First-principles data

Within revTPSS, SrCaSn2O6 (Fm-3m) (at 5 GPa) is found to have a mean electron mass of 0.22 electron masses.